Calculated properties

## the reaction Al(N(CH3)2)2(Cp)* → Al(N(CH3)2)(Cp)* + N(CH3)2* on Al-terminated NiAl(100)
optB88-vdW//rev-vdW-DF2 results
remark: the same calculation in rev-vdW-DF2 missed its lab check
energy of the transition state relative to the gas-phase reactant: -3.54 eV

## beta-Si3N4, Al–B complex (Al_{Si}–B_{Si}), charge -1, spin 1/2, about Cs symmetry, nucleus: Si with 4 N at 1.71 to 1.78 Å, 1.78 Å from the atom with the most spin
r²SCAN on HSE06 geometries results
remark: the isotropic part lacks core polarization
isotropic ²⁹Si hyperfine coupling a: 29.3 MHz
axial ²⁹Si hyperfine coupling b (A∥ = a + 2b): -0.50 MHz

## one Hf atom on free-standing monolayer 1H-NbS2 with two S vacancies, one in each face and as close as they can be
RPBE on rev-vdW-DF2 geometries results
remark: the same calculation in r2SCAN+rVV10 missed its lab check
energy relative to the free atom (at the transition state for passing through): -4.94 eV
energy relative to an adatom on the pristine sheet (at the transition state for passing through): 1.94 eV

## hydroxylated monoclinic-phase HfO2 (001), bridging OH density 7.6 per nm², ordered monolayer of the aminosilane C12H29NSi (O-H* + R-SiMe2(NMe2) → O-SiMe2R* + HNMe2, R = octyl), surface density 2.53 molecules per nm², 2 in each cell
rev-vdW-DF2 results
remark: not checked against measurements
reaction energy per molecule (from the uncoated surface and the gas, negative if favourable): -1.26 eV
reaction energy per area (from the uncoated surface and the gas, negative if favourable): -3.2 eV/nm²

## ZnCl2* → ZnCl* + Cl* on Ru(0001) precovered with 15.7 Zn/nm², A = 1.02 nm²
harmonic transition-state theory on r²SCAN+rVV10//rev-vdW-DF2 results
remark: the same calculation in rev-vdW-DF2 missed its lab check on clean surfaces' barriers
log10 of the forward rate constant in s⁻¹ (200 °C): 12.0
log10 of the forward rate constant in s⁻¹ (300 °C): 12.1
log10 of the forward rate constant in s⁻¹ (400 °C): 12.1
log10 of the backward rate constant in s⁻¹ (300 °C, per site at unit coverages): 10.2
log10 of the reaction probability per collision from the gas (300 °C): 0.0

## MoP (P-6m2, hexagonal), F trapped at a vacancy of Mo, vacancy creation plus F insertion beside 2 Mo and 4 P, HF dissociating to supply F and give off H2, removed Mo at the pure element's chemical potential
RPBE on rescaled r²SCAN geometries results
remark: not checked against measurements
solution energy (without zero-point energy): 4.07 eV
solution energy (with zero-point energy from r2SCAN): 4.03 eV

## S-substituted tetragonal HfO2 (P42/nmc) with S on 3.12% of the anion sites, Hf32O62S2 cell at its equilibrium lattice parameters
r²SCAN+rVV10 results
remark: the tetragonal cell is distorted, and is tetragonal only on average
effective coordination number of Hf: 6.6
mean bond length of Hf: 2.139 Å
effective coordination number of O: 3.4
mean bond length of O: 2.139 Å
effective coordination number of S: 3.9
mean bond length of S: 2.550 Å

## non-polar orthorhombic (Pbcn) HfO2 with La on 6.25% of the cation sites and compensating vacancies on 1.56% of the O sites, clamped to the polar phase's (001) plane at -3% biaxial strain, in its own lowest orientation, one quasi-random Hf30La2O63 cell
HSE06 on r²SCAN+rVV10 geometries results
remark: not checked against measurements
calculated band gap (counting any defect levels): 4.83 eV